Calculated properties

Q: What does PBEsol + Landauer transport give for a Σ19 (116)[1$\bar{1}$0] symmetric tilt bicrystal of bcc Mo with C at the grain boundary (interstitial, 1.63 solute atoms per nm²) (remark: the same calculation in r2SCAN missed its lab check on pure metals' clean boundaries; may not be converged)?
A: The specific resistance added to the clean boundary's is -0.088 fΩ m², the specific resistance is 0.732 fΩ m², the mean electron reflection probability is 48.2 % and the Landauer conductance per area is 0.6588 ×10¹⁵ S/m².